compound, space group, method, harmonic mean of the directional hole effective masses [m_e]
Ti2Mg3O7, "Cmc21, #36", PBEsol, 0.996